First-principles data

Formula  Symmetry  Case  observed  Functional  Remark  Bulk modulus [GPa]
Ir3Ni3Ge2Si2  Cm, no. 8  -  -  PET-OMat-S (machine-learned potential)  -  188
CaAl2Bi2  P6_3/mmc, no. 194  -  -  DFT (PBEsol)  -  42
ZrPt6Cu  P4/mmm, no. 123  -  -  PET-MAD-S 1.6 (machine-learned potential)  -  187
Sr2MgS3  P-3m1, no. 164  -  -  PET-OMAD-S (machine-learned potential)  -  58
Sn4S3Te  Cmmm  -  -  PET-MAD-S 1.6 (machine-learned potential)  -  49
Na2MgSiS4  I-42m, no. 121  -  -  PET-MAD-S 1.6+D3(BJ) (machine-learned potential)  -  38
Ta2Ti2WRu3  P4mm  -  -  SevenNet-0 (machine-learned potential)  -  195
GaAl4P2As3  I-4m2  -  -  HSE06 hybrid DFT  -  79
MgSnPSb  I2_12_12_1, no. 24  -  -  PET-OMat-S (machine-learned potential)  -  42
Mg4MnPd5  P4/mmm  -  -  SevenNet-l3i5 (machine-learned potential)  not the ground state  120
Hf2Se3  C2/m, no. 12  same cell size and shape as Hf2S3  -  DFT (PBEsol)  -  134
IrAuCd2In2  P4/mmm, no. 123  -  -  DFT (PBEsol)  -  90
Mg2AgAlS4  Ama2, no. 40  -  -  PET-MAD-S 1.6 (machine-learned potential)  -  63
TaAu6Sb  P4/mmm, no. 123  -  -  DFT (PBEsol)  -  146
Ba2NiAg3Si2  P3m1, no. 156  -  -  DFT (PBEsol)  -  59
Fe7Co5PdNi  P4mm, no. 99  -  -  EAM (force field)  doubtful: it relaxed to a cell whose proportions differ from the given one's by over 8%  174
CO2  P42/mnm  at 4 GPa  CO2 (Pa-3) at ambient pressure: bulk modulus 6.35 GPa (150 K, adiabatic)  optB88-vdW  -  34
ST12 carbon  -  -  C (diamond): bulk modulus 443 GPa (isothermal)  DFT (PBEsol)  -  418
CaY2Au2AgIn3  Ima2, no. 46  -  -  PET-MAD-S 1.6 (machine-learned potential)  -  67
Mg6PbO8  Fm-3m, no. 225  -  -  r2SCAN meta-GGA  -  134
Al5N3As2  C2, no. 5  -  -  DFT (PBEsol)  -  129
ZrIn6  Fm-3m, no. 225  -  -  PET-MAD-S 1.6 (machine-learned potential)  -  50
CaCoRuGe2  F222, no. 22  F222 ordering  -  SevenNet-0 (machine-learned potential)  -  92
YbYO4  Cm, no. 8  -  -  MACE-MPA-0 (machine-learned potential)  -  112